Calculated properties

With r²SCAN, we obtain for ReMnGe2 (P21) a total magnetic moment per atom of 0.00 μ_B/atom.